Within r²SCAN, CoZrB metallic glass (atomic ratio Co:Zr:B = 63:12:25) (remark: a learned potential made the glass; the density missed its lab check) is found to have a mean coordination by solid-angle shells of 11.705 and a mean bond length by solid-angle shells of 2.462 Å. amorphous Ti69Al25B6 was studied in r²SCAN (remark: a learned potential made the glass; the density missed its lab check), where its mean coordination by solid-angle shells equals 11.927 and its mean bond length by solid-angle shells equals 2.864 Å. Within r²SCAN, WMgSi metallic glass (atomic ratio W:Mg:Si = 61:12:27) (remark: a learned potential made the glass; the density missed its lab check) is found to have a mean coordination by solid-angle shells of 12.143 and a mean bond length by solid-angle shells of 2.825 Å. Within r²SCAN, ZrLaMgW metallic glass (atomic ratio Zr:La:Mg:W = 29:28:28:15) (remark: a learned potential made the glass; the density missed its lab check) is found to have a mean coordination by solid-angle shells of 12.157 and a mean bond length by solid-angle shells of 3.326 Å. Within r²SCAN, FeZrB metallic glass (atomic ratio Fe:Zr:B = 76:9:15) (remark: a learned potential made the glass; the density missed its lab check) is found to have a mean coordination by solid-angle shells of 12.155 and a mean bond length by solid-angle shells of 2.563 Å. NiTaP metallic glass (atomic ratio Ni:Ta:P = 76:10:14) was studied in r²SCAN (remark: a learned potential made the glass; the density missed its lab check), where its mean coordination by solid-angle shells equals 11.927 and its mean bond length by solid-angle shells equals 2.507 Å. Within r²SCAN, FeCoZr metallic glass (atomic ratio Fe:Co:Zr = 62:28:10) (remark: a learned potential made the glass; the density missed its lab check) is found to have a mean coordination by solid-angle shells of 12.585 and a mean bond length by solid-angle shells of 2.629 Å. Within r²SCAN, CoZrP metallic glass (atomic ratio Co:Zr:P = 71:7:22) (remark: a learned potential made the glass; the density missed its lab check) is found to have a mean coordination by solid-angle shells of 11.860 and a mean bond length by solid-angle shells of 2.536 Å. Within r²SCAN, ZrCuTiB metallic glass (atomic ratio Zr:Cu:Ti:B = 53:13:6:28) (remark: a learned potential made the glass; the density missed its lab check) is found to have a mean coordination by solid-angle shells of 11.440 and a mean bond length by solid-angle shells of 2.835 Å. NiY metallic glass (atomic ratio Ni:Y = 77:23) was studied in r²SCAN (remark: a learned potential made the glass; the density missed its lab check), where its mean coordination by solid-angle shells equals 11.547 and its mean bond length by solid-angle shells equals 2.693 Å. Within r²SCAN, FeNbB metallic glass (atomic ratio Fe:Nb:B = 82:5:13) (remark: a learned potential made the glass; the density missed its lab check) is found to have a mean coordination by solid-angle shells of 12.320 and a mean bond length by solid-angle shells of 2.533 Å.